Calculated properties

When TiO<sub>2</sub> (anatase, 16 f.u.) with 2 of the Ti sites occupied by Al and 1 of the O sites vacant (most stable ordering identified (P2/m), optimized at zero stress) is calculated with PBEsol (remark: not checked against measurements), the min. optical phonon freq. at Γ (47 atoms/cell, no NAC) is 41 cm⁻¹ and the Gamma-point frequency of the top optical branch (47-atom cell, nonanalytic term omitted) is 952 cm⁻¹.
When the 11 non-hydroxyl O atoms (those within 4 Å of the defect) at interstitial H (charge -1; as a hydroxyl; nearest metals In at 2.7 Å, In at 2.7 Å, In at 2.7 Å, Ga at 2.8 Å and In at 3.2 Å) in amorphous indium gallium oxide with an atomic In:Ga ratio of 3:1 is calculated with r2SCAN (remark: not checked against measurements; a learned potential made the glass; metals trap two of the electrons, and in HSE06 such forms are almost never as stable as charge +1; includes a lasting rearrangement of the glass; without the cell's charged background, about 0.2 eV higher per unit of positive charge), the site-averaged initial-state O 1s CLBE shift relative to the same sites without the defect is 0.18 eV.
When NH<sub>3</sub> overlayer on Ti<sub>5</sub>Si<sub>3</sub>(0001) with both Si and Ti exposed (A = 1.44 nm²) is calculated with RPBE//rev-vdW-DF2 (remark: not checked against measurements; a forced packing, past saturation; its magnetic state may differ from rev-vdW-DF2's; the program warned about an electronic state), the mean energy of adsorption per adsorbed species at 6.9 nm⁻² (more negative = stronger binding, zero = unbound) is -0.28 eV.
When an Al atom (bonded to O and 2 C, and to 2 Rh of the surface) of intact adsorbed AlMe2(OiPr) on bare (111)-oriented rhodium surface (surface coverage 1.01 nm⁻²) is calculated with r²SCAN ΔSCF on r²SCAN+rVV10 geometries (remark: its lab check passed, but had no case like this; partly dissociated, with a bond stretched by over 18%; its calibration, in a metal, may not carry over; at best metastable, as a reacted form is lower), the binding energy of the Al 2p3/2 photoemission line (zero at the Fermi level, calibrated using one measured line) is 72.79 eV.
When an isolated pair of neutral Hg atoms (lowest electronic state found, relative to the separate atoms) is calculated with scalar-relativistic PBE0 (remark: not checked against measurements), the interaction energy ΔE<sub>int</sub> at 2.8 Å is 0.180 eV and the interaction energy ΔE<sub>int</sub> at 3 Å is 0.049 eV.
When tetragonal (P42/nmc) ZrO2 (clamped to the polar phase's (101) plane at +2% biaxial strain, in its own lowest orientation) is calculated with LDA (remark: not checked against measurements), the ε<sub>∞</sub> (mean) is 5.55.
When substitutional Ti at the Rh site 0.2 Å below the Al/Rh-terminated RhAl(110) surface is calculated with rev-vdW-DF2 (remark: this method missed its lab check on pure metals), the energy to replace one rhodium atom with titanium using the elemental solids as reservoirs is 1.66 eV and the segregation energy ΔE<sub>seg</sub> referenced to a like site 4.3 Å beneath the surface (negative values favour this site) is -0.70 eV.
When Mo-doped polar orthorhombic (Pca2_1) HfO<sub>2</sub> with Mo on 6.25% of the cation sites and compensating vacancies on 3.12% of the cation sites (fully relaxed (zero stress), one Hf<sub>29</sub>Mo<sub>2</sub>O<sub>64</sub> SQS realization, single ferroelectric domain, Voigt axes 1 ∥ long lattice vector and 3 ∥ P counted from fluorite) is calculated with LDA (remark: not checked against measurements), the elastic tensor component C<sub>44</sub> is 89 GPa, the elastic tensor component C<sub>55</sub> is 94 GPa and the elastic tensor component C<sub>66</sub> is 131 GPa.